At the r2SCAN meta-GGA level, HfCo₂Ga₅ [#139] shows a C11 of 229 GPa, a C12 of 68.1 GPa, a C13 of 94.6 GPa, a C33 of 215 GPa, a C44 of 82.5 GPa and a C66 of 87.9 GPa.
At the r2SCAN+U level, BaMn₂Ti₂O₇ [#44] shows a C11 of 228 GPa, a C12 of 118 GPa, a C13 of 74.4 GPa, a C22 of 164 GPa, a C23 of 94.8 GPa and a C33 of 97.8 GPa.
According to r2SCAN meta-GGA, Ca₈Cu₂In [#12] (remark: elastically unstable) has a C44 of 10.9 GPa, a C55 of 18.8 GPa, a C66 of -3.9 GPa, a C15 of -3.0 GPa, a C25 of 3.4 GPa and a C35 of 2.9 GPa.
At the r2SCAN meta-GGA level, Sc₃SeS₂ [#71] shows a C44 of 35.4 GPa, a C55 of 99.8 GPa and a C66 of 34.4 GPa.
At the r2SCAN+rVV10 level, TlTmS₂ [#166] shows a C11 of 102 GPa, a C12 of 28.0 GPa, a C13 of 34.7 GPa, a C33 of 99.1 GPa, a C44 of 31.8 GPa and a C14 of 12.3 GPa.
According to r2SCAN meta-GGA, CoNi₇Si₈ [#2] has a C24 of -0.1 GPa, a C25 of 0.2 GPa, a C26 of 8.0 GPa, a C34 of 0.2 GPa, a C35 of 0.1 GPa and a C36 of 9.5 GPa.
At the r2SCAN meta-GGA level, TiTaMo6 [Amm2] shows a C44 of 72.8 GPa, a C55 of 136 GPa and a C66 of 74.4 GPa.
At the r2SCAN meta-GGA level, V₅Ru₆Pt [#71] shows a C11 of 389 GPa, a C12 of 245 GPa, a C13 of 190 GPa, a C22 of 355 GPa, a C23 of 226 GPa and a C33 of 402 GPa.
At the r2SCAN meta-GGA level, La₃Ni₂Cu₄ [#12] shows a C11 of 90.8 GPa, a C12 of 74.4 GPa, a C13 of 62.1 GPa, a C22 of 108 GPa, a C23 of 76.3 GPa and a C33 of 94.2 GPa.
At the r2SCAN meta-GGA level, TlCu₃S₂ [#12] shows a C44 of 12.6 GPa, a C55 of 15.1 GPa, a C66 of 17.0 GPa, a C15 of -2.3 GPa, a C25 of 4.8 GPa and a C35 of 1.1 GPa.
At the r2SCAN+rVV10 level, MgGa₂SnAs₄ [#121] shows a C11 of 91.0 GPa, a C12 of 49.1 GPa, a C13 of 48.9 GPa, a C33 of 98.0 GPa, a C44 of 42.4 GPa and a C66 of 44.1 GPa.
According to r2SCAN+rVV10, C₄H₁₆N₂O₈S₂Zn [#12] has a C46 of -3.6 GPa.
At the r2SCAN+U level, MgV3O7 [Pnma] shows a C44 of 31.9 GPa, a C55 of 31.0 GPa and a C66 of 22.0 GPa.
At the r2SCAN meta-GGA level, La₈Zn [#139] (remark: elastically unstable) shows a C11 of 45.5 GPa, a C12 of 19.3 GPa, a C13 of 17.0 GPa, a C33 of 38.6 GPa, a C44 of 18.8 GPa and a C66 of -4.3 GPa.
According to r2SCAN meta-GGA, PrAlGe [I41md] has a C11 of 130 GPa, a C12 of 46.8 GPa, a C13 of 50.5 GPa, a C33 of 183 GPa, a C44 of 61.6 GPa and a C66 of 70.6 GPa.
At the r2SCAN+rVV10 level, HfTe₅ [#63] shows a C11 of 88.7 GPa, a C12 of 4.9 GPa, a C13 of 23.1 GPa, a C22 of 30.9 GPa, a C23 of 5.0 GPa and a C33 of 73.4 GPa.
According to r2SCAN meta-GGA, Ni₃SiB [#12] has a C44 of 88.7 GPa, a C55 of 74.4 GPa, a C66 of 64.2 GPa, a C15 of 27.0 GPa, a C25 of -5.0 GPa and a C35 of 20.8 GPa.
At the r2SCAN+rVV10 level, MgAl₂Se₂S₂ [#166] shows a C11 of 104 GPa, a C12 of 35.9 GPa, a C13 of 12.5 GPa, a C33 of 47.7 GPa, a C44 of 11.4 GPa and a C14 of -1.5 GPa.
At the r2SCAN meta-GGA level, Ba₂Cu₂In [#65] shows a C44 of 22.4 GPa, a C55 of 24.3 GPa and a C66 of 22.0 GPa.
According to r2SCAN meta-GGA, LiRhSnO₄ [#74] has a C44 of 71.4 GPa, a C55 of 66.0 GPa and a C66 of 50.0 GPa.
According to r2SCAN+rVV10, C4H5CdN2O4P [P21/c] has a C44 of 22.9 GPa, a C55 of 8.9 GPa, a C66 of 11.7 GPa, a C15 of 4.5 GPa, a C25 of 3.4 GPa and a C35 of 1.8 GPa.
At the r2SCAN+U level, Sr4Mn2O7 [P21/c] shows a C46 of -4.7 GPa.
According to r2SCAN+rVV10, Ba2AlSbTe5 [Cmc21] has a C44 of 12.8 GPa, a C55 of 31.4 GPa and a C66 of 20.5 GPa.
At the r2SCAN meta-GGA level, Y₃AlO [#63] shows a C11 of 142 GPa, a C12 of 47.6 GPa, a C13 of 46.6 GPa, a C22 of 132 GPa, a C23 of 55.6 GPa and a C33 of 154 GPa.